bulk CaF2 (space group Fm-3m), etch reaction CaF2(s) + 2 H2(g) → CaH2(g) + 2 HF(g)
functional: rev-vdW-DF2//r²SCAN+rVV10
remark: only r2SCAN+rVV10 has a lab check's verdict
overall ΔE per removed atom: 8.76 eV

amorphous AlF3, reaction Al* + 3 F* + 2 NH3(g) → Al vacancy + AlF3(NH3)2(g) at a top Al atom (originally bonded to 5 F), 1.39 nm² cell
functional: RPBE//r²SCAN+rVV10
remark: not checked against measurements; one site of one small amorphous model
overall ΔE per removed atom: 0.32 eV

MnCl2(10-14) slab, reaction Mn* + 2 Cl* + 2 SMe2(g) → Mn vacancy + MnCl2(SMe2)2(g) at a top Mn atom (originally bonded to 5 Cl), 1.58 nm² cell
functional: HSE06-D3(BJ)//r²SCAN+rVV10
remark: not checked against measurements
overall ΔE per removed atom: 1.18 eV

BaF2 in its bulk form (space group Fm-3m), etch reaction BaF2(s) + H(Me2amd)(g) → BaF(Me2amd)(g) + HF(g) (Me2amd = N,N'-dimethylacetamidinate)
functional: r²SCAN+rVV10
overall ΔE per removed atom: 4.68 eV

InF3(01-12), reaction In* + 3 F* + 2 N2H4(g) → In vacancy + InF3(N2H4)2(g) at a top In atom (originally bonded to 6 F), 1.17 nm² cell
functional: rev-vdW-DF2//r²SCAN+rVV10
remark: not checked against measurements
overall ΔE per removed atom: 1.68 eV

bulk ZnF2 (space group P42/mnm), etch reaction ZnF2(s) + 2 iPrOH(g) → Zn(OiPr)2(g) + 2 HF(g)
functional: r²SCAN+rVV10
overall ΔE per removed atom: 3.45 eV

GaF3 in its bulk form (space group R-3c), etch reaction GaF3(s) + THF(g) → GaF3(THF)(g)
functional: r²SCAN+rVV10
overall ΔE per removed atom: 1.40 eV

fluorinated m-HfO2(-111) with 18.3 F/nm², reaction Hf* + 4 F* + 2 HCl(g) → Hf vacancy + HfF2Cl2(g) + 2 HF(g) at a top Hf atom (originally bonded to 6 F; already out on the surface, 6.3 Å from its lattice site), in a rebuilt form of the surface, 1.31 nm² cell
functional: rev-vdW-DF2//r²SCAN+rVV10
remark: r2SCAN+rVV10 missed its lab check on which materials etch; the surface has many rebuilt forms, and lower ones may exist; the surface is metastable, as it has a lower form
overall ΔE per removed atom: 2.43 eV